Computed values

[transition-state theory on optB88-vdW//r2SCAN+rVV10] amorphous HfO2 with 6.7 F per nm², reaction [C2H6N]* + MoCl5 → Cl* + [C2H6N]MoCl4 at a full inhibitor layer of (dimethylamino)trimethylsilane (bound by SiMe3(NMe2) + F* → C2H6N* + SiC3H9F; 2.5 per nm²), 1.19 nm² cell, gas at 10 Pa (remark: not checked against measurements; an unconfirmed saddle; one patch of a glass that a learned potential made; the slab has a lower form; with estimated vibrations): Arrhenius activation energy for reaction from the adsorbed state (400 °C) = 0.91 eV, log10[k(400 °C)/s⁻¹] for the adsorbed precursor state reacting = 4.3, log10 of the reactive sticking probability at 400 °C = -5.3